ScPtCo2 (space group #123)
functional: AM05
magnetic moment: 0.69 μB/atom

HfSnPtS6 (space group P-31m)
functional: rev-vdW-DF2
formation energy: -0.88 eV/atom

Ni2SSe (space group I-4m2)
functional: N12-SX
remark: doubtful: it includes the strain energy of another functional's geometry
energy relative to the P-4m2 order: 13.70 meV/atom

Hf4Mo (space group #166)
functional: SG4
volume: 20.0 Å³/atom

Zr3Co4Ge2Si2 (space group Immm)
functional: r2SCAN+rVV10
calculated band gap: 0.00 eV

Na3MoO4 (space group I-42m)
functional: LAK
magnetic moment: 0.12 μB/atom

CsRbSn2O3 (space group R-3m)
functional: DFT-HSE06
electron effective mass: 0.34 m_e

BaAgAlF6 (space group P312), at 1.5 GPa
functional: HSEsol
calculated smallest direct gap: 4.978 eV
median energy of the optical transitions: 16.47 eV